DFT results

Crystal  Symmetry  Theory  Result
Yb₃Ge₈  P1̄  DFT-r2SCAN  bare Drude plasma energy 1.79 eV; minimum unscreened plasma energy over polarizations 1.58 eV; first (lowest) plasmon energy 15.55 eV; total solar absorptance of an opaque surface 49 %; fraction of daylight transmitted by a 10-nm-thick film 22 %; width of the photon-energy range with hyperbolic dispersion 0.00 eV
Pt₆Mg₅Sb  Immm  DFT-r2SCAN  bare Drude plasma energy 5.14 eV; minimum unscreened plasma energy over polarizations 3.71 eV; first (lowest) plasmon energy 17.30 eV; Q_LSP (−ε′/ε″) at 633 nm 0.30; total solar absorptance of an opaque surface 35 %; fraction of daylight transmitted by a 10-nm-thick film 28 %
Ca2LaYSe4  P2/m  r2SCAN+rVV10  bare Drude plasma energy 4.04 eV; minimum unscreened plasma energy over polarizations 3.37 eV; first (lowest) plasmon energy 1.93 eV; width of the transparency window above the plasmon 0.00 eV; total solar absorptance of an opaque surface 59 %; fraction of daylight transmitted by a 10-nm-thick film 83 %
PtRhYSi₂  I4̄m2  DFT-r2SCAN  bare Drude plasma energy 4.03 eV; minimum unscreened plasma energy over polarizations 3.39 eV; first (lowest) plasmon energy 16.92 eV; Q_LSP (−ε′/ε″) at 633 nm 0.17; total solar absorptance of an opaque surface 43 %; fraction of daylight transmitted by a 10-nm-thick film 30 %
Ga₂Ru₂La₇  Imm2  DFT-r2SCAN  bare Drude plasma energy 1.52 eV; minimum unscreened plasma energy over polarizations 1.09 eV; first (lowest) plasmon energy 11.43 eV; Q_LSP (−ε′/ε″) at 633 nm 0.05; total solar absorptance of an opaque surface 40 %; fraction of daylight transmitted by a 10-nm-thick film 18 %
Ga₂Ir₄MgSc  P4/mmm  DFT-r2SCAN  bare Drude plasma energy 5.05 eV; first (lowest) plasmon energy 19.44 eV; total solar absorptance of an opaque surface 48 %; fraction of daylight transmitted by a 10-nm-thick film 22 %; width of the photon-energy range with hyperbolic dispersion 0.00 eV; mean interband ε″ (800–2500 nm) 16
In₂Y₆N  Fm3̄m  DFT-r2SCAN  bare Drude plasma energy 2.49 eV; first (lowest) plasmon energy 12.78 eV; Q_LSP (−ε′/ε″) at 633 nm 0.28; total solar absorptance of an opaque surface 47 %; fraction of daylight transmitted by a 10-nm-thick film 34 %; mean interband ε″ (800–2500 nm) 30
Ni₂NbMg  Fm3̄m  DFT-r2SCAN  bare Drude plasma energy 4.24 eV; first (lowest) plasmon energy 15.10 eV; total solar absorptance of an opaque surface 44 %; fraction of daylight transmitted by a 10-nm-thick film 20 %; mean interband ε″ (800–2500 nm) 26
Ga₂In₂Mg₇  C2/m  DFT-r2SCAN  bare Drude plasma energy 5.32 eV; minimum unscreened plasma energy over polarizations 4.81 eV; first (lowest) plasmon energy 11.82 eV; Q_LSP (−ε′/ε″) at 633 nm 1.3; total solar absorptance of an opaque surface 18 %; fraction of daylight transmitted by a 10-nm-thick film 15 %
AlGa₄Ag₃Sr₂  P4̄m2  DFT-r2SCAN  bare Drude plasma energy 5.33 eV; minimum unscreened plasma energy over polarizations 4.12 eV; first (lowest) plasmon energy 12.04 eV; Q_LSP (−ε′/ε″) at 633 nm 0.54; total solar absorptance of an opaque surface 32 %; fraction of daylight transmitted by a 10-nm-thick film 32 %
Bi₅MgLa₂  Cmmm  r2SCAN+rVV10  bare Drude plasma energy 4.64 eV; minimum unscreened plasma energy over polarizations 3.94 eV; first (lowest) plasmon energy 14.18 eV; Q_LSP (−ε′/ε″) at 633 nm 0.26; total solar absorptance of an opaque surface 34 %; fraction of daylight transmitted by a 10-nm-thick film 21 %
SnIn₆Ag  P1̄  DFT-r2SCAN  bare Drude plasma energy 6.00 eV; minimum unscreened plasma energy over polarizations 5.64 eV; first (lowest) plasmon energy 11.06 eV; Q_LSP (−ε′/ε″) at 633 nm 1.6; total solar absorptance of an opaque surface 17 %; fraction of daylight transmitted by a 10-nm-thick film 19 %
SnIn  P2₁/m  DFT-r2SCAN  bare Drude plasma energy 8.85 eV; minimum unscreened plasma energy over polarizations 8.28 eV; first (lowest) plasmon energy 12.36 eV; Q_LSP (−ε′/ε″) at 633 nm 1.6; total solar absorptance of an opaque surface 14 %; fraction of daylight transmitted by a 10-nm-thick film 13 %
Sc2Ru3Ga3  Pmmm  DFT-r2SCAN  bare Drude plasma energy 3.76 eV; minimum unscreened plasma energy over polarizations 3.44 eV; first (lowest) plasmon energy 14.74 eV; total solar absorptance of an opaque surface 43 %; fraction of daylight transmitted by a 10-nm-thick film 26 %; width of the photon-energy range with hyperbolic dispersion 0.00 eV
Ga2Al2Sn  P4/mbm  DFT-r2SCAN  bare Drude plasma energy 9.28 eV; minimum unscreened plasma energy over polarizations 8.35 eV; first (lowest) plasmon energy 14.29 eV; Q_LSP (−ε′/ε″) at 633 nm 2.8; total solar absorptance of an opaque surface 9 %; fraction of daylight transmitted by a 10-nm-thick film 9 %
Zn₂Au₃Mg₂  Cmmm  DFT-r2SCAN  bare Drude plasma energy 7.73 eV; minimum unscreened plasma energy over polarizations 7.27 eV; first (lowest) plasmon energy 9.58 eV; Q_LSP (−ε′/ε″) at 633 nm 1.2; total solar absorptance of an opaque surface 18 %; fraction of daylight transmitted by a 10-nm-thick film 22 %
Zr₃Hf₃GeSb₂  P6̄2m  DFT-r2SCAN  bare Drude plasma energy 1.80 eV; first (lowest) plasmon energy 17.65 eV; Q_LSP (−ε′/ε″) at 633 nm 0.05; total solar absorptance of an opaque surface 45 %; fraction of daylight transmitted by a 10-nm-thick film 22 %; width of the photon-energy range with hyperbolic dispersion 0.00 eV
InAgSc  P6̄2m  DFT-r2SCAN  bare Drude plasma energy 2.85 eV; minimum unscreened plasma energy over polarizations 1.52 eV; first (lowest) plasmon energy 11.61 eV; Q_LSP (−ε′/ε″) at 633 nm 0.18; total solar absorptance of an opaque surface 43 %; fraction of daylight transmitted by a 10-nm-thick film 28 %
Al₃ZnAg₄  I4/mmm  DFT-r2SCAN  bare Drude plasma energy 7.81 eV; first (lowest) plasmon energy 11.45 eV; Q_LSP (−ε′/ε″) at 633 nm 1.3; total solar absorptance of an opaque surface 21 %; fraction of daylight transmitted by a 10-nm-thick film 23 %; width of the photon-energy range with hyperbolic dispersion 0.00 eV
Mg6AuIn  P4/mmm  DFT-r2SCAN  bare Drude plasma energy 7.09 eV; first (lowest) plasmon energy 10.87 eV; Q_LSP (−ε′/ε″) at 633 nm 1.4; total solar absorptance of an opaque surface 18 %; fraction of daylight transmitted by a 10-nm-thick film 19 %; width of the photon-energy range with hyperbolic dispersion 0.00 eV
Cu2RhGa  F-43m  DFT-r2SCAN  bare Drude plasma energy 7.05 eV; first (lowest) plasmon energy 14.44 eV; Q_LSP (−ε′/ε″) at 633 nm 0.57; total solar absorptance of an opaque surface 33 %; fraction of daylight transmitted by a 10-nm-thick film 34 %; mean interband ε″ (800–2500 nm) 15
PtPdSrP  Imm2  DFT-r2SCAN  bare Drude plasma energy 4.40 eV; minimum unscreened plasma energy over polarizations 2.38 eV; first (lowest) plasmon energy 13.27 eV; total solar absorptance of an opaque surface 50 %; fraction of daylight transmitted by a 10-nm-thick film 36 %; width of the photon-energy range with hyperbolic dispersion 0.00 eV
RhNiYGe₂  P4/nmm  DFT-r2SCAN  bare Drude plasma energy 4.04 eV; minimum unscreened plasma energy over polarizations 2.56 eV; first (lowest) plasmon energy 17.33 eV; Q_LSP (−ε′/ε″) at 633 nm 0.09; total solar absorptance of an opaque surface 43 %; fraction of daylight transmitted by a 10-nm-thick film 28 %
MgVRu2  P4/mmm  DFT-r2SCAN  bare Drude plasma energy 5.12 eV; minimum unscreened plasma energy over polarizations 3.67 eV; first (lowest) plasmon energy 13.61 eV; total solar absorptance of an opaque surface 39 %; fraction of daylight transmitted by a 10-nm-thick film 13 %; width of the photon-energy range with hyperbolic dispersion 0.00 eV
Ga₄Au₅Pd  C2/m  DFT-r2SCAN  bare Drude plasma energy 5.86 eV; minimum unscreened plasma energy over polarizations 5.29 eV; first (lowest) plasmon energy 10.63 eV; Q_LSP (−ε′/ε″) at 633 nm 0.89; total solar absorptance of an opaque surface 27 %; fraction of daylight transmitted by a 10-nm-thick film 28 %
Al₃Pt  P2₁/m  DFT-r2SCAN  bare Drude plasma energy 5.39 eV; minimum unscreened plasma energy over polarizations 4.56 eV; first (lowest) plasmon energy 18.19 eV; Q_LSP (−ε′/ε″) at 633 nm 0.16; total solar absorptance of an opaque surface 38 %; fraction of daylight transmitted by a 10-nm-thick film 19 %
InIr₂Ta₂  P4/mbm  DFT-r2SCAN  bare Drude plasma energy 3.81 eV; minimum unscreened plasma energy over polarizations 3.41 eV; first (lowest) plasmon energy 14.87 eV; total solar absorptance of an opaque surface 44 %; fraction of daylight transmitted by a 10-nm-thick film 15 %; width of the photon-energy range with hyperbolic dispersion 0.00 eV
Au₄Pd₂Y  I4/mmm  DFT-r2SCAN  bare Drude plasma energy 4.43 eV; minimum unscreened plasma energy over polarizations 3.46 eV; Q_LSP (−ε′/ε″) at 633 nm 0.44; total solar absorptance of an opaque surface 37 %; fraction of daylight transmitted by a 10-nm-thick film 30 %; width of the photon-energy range with hyperbolic dispersion 0.00 eV
Ga₃Cu₂Mg  Immm  DFT-r2SCAN  bare Drude plasma energy 6.09 eV; minimum unscreened plasma energy over polarizations 5.21 eV; first (lowest) plasmon energy 14.34 eV; Q_LSP (−ε′/ε″) at 633 nm 0.90; total solar absorptance of an opaque surface 24 %; fraction of daylight transmitted by a 10-nm-thick film 15 %
IrRhTiMg  F4̄3m  DFT-r2SCAN  bare Drude plasma energy 1.72 eV; first (lowest) plasmon energy 16.54 eV; total solar absorptance of an opaque surface 42 %; fraction of daylight transmitted by a 10-nm-thick film 24 %; mean interband ε″ (800–2500 nm) 55
Zr₃YN₄  Cmmm  DFT-r2SCAN  bare Drude plasma energy 6.81 eV; minimum unscreened plasma energy over polarizations 6.71 eV; first (lowest) plasmon energy 2.75 eV; width of the transparency window above the plasmon 0.11 eV; Q_LSP (−ε′/ε″) at 633 nm 7.6; total solar absorptance of an opaque surface 18 %
PtLaCaGe₂  C2/m  DFT-r2SCAN  bare Drude plasma energy 2.56 eV; minimum unscreened plasma energy over polarizations 1.63 eV; first (lowest) plasmon energy 13.33 eV; total solar absorptance of an opaque surface 53 %; fraction of daylight transmitted by a 10-nm-thick film 33 %; width of the photon-energy range with hyperbolic dispersion 0.00 eV